Within PBEsol on HSE06 geometries, a Si dangling bond (backed by two N and one O) with As in place of the Si (charge -1; spin moment 1 μB; 0.1 Å into the amorphous Si3N4 from the interface; nearest its centre are As at 0.0 Å, N at 1.8 Å and O at 1.8 Å) in a stack of SiO2 on the Si3N4 substrate (remark: atoms' shifts narrowly missed their lab check; one small model of the interface) is found to have a defect-induced initial-state O 1s binding-energy shift for one atom 3.1 Å from the defect center (higher-valued of 2 site types at that distance) of -0.31 eV, an initial-state contribution to the defect-induced O 1s binding-energy shift of an atom 3.2 Å from the defect's center of -0.64 eV, an initial-state contribution to the defect-induced N 1s binding-energy shift of an atom 3.3 Å from the defect's center of -0.56 eV, an initial-state contribution to the defect-induced Si 2p binding-energy shift of an atom 3.3 Å from the defect's center of -0.69 eV, a defect-induced Si 2p BE shift without final-state effects (one atom 3.4 Å from the defect center, 3rd highest signed value of the 3 site types there) of -1.25 eV and a change in Si 2p binding energy on introducing the defect (initial-state model, single-atom value, 2nd highest among 3 kinds of site 3.4 Å from the defect centre) of -0.36 eV. Within rev-vdW-DF2//r²SCAN+rVV10, the etch step (*Si)3Si(OH) + H2O(g) + H2O(g) → (*Si)2Si(OH)2 + *SiH + H2O(g) (H2O breaking the Si-Si back bond, with a second H2O as the proton's relay) on silicon (111) with a full monolayer of OH, one on each top-layer atom (1.15 nm² cell) (remark: r2SCAN+rVV10 missed its lab check on barriers; a barrierless path may exist; a higher saddle may lie on the way; the saddle covers only a later part of the step) is found to have an activation energy Ea with respect to the adsorbed reactant state of 2.37 eV and a ΔETS vs. isolated reactants of 0.68 eV.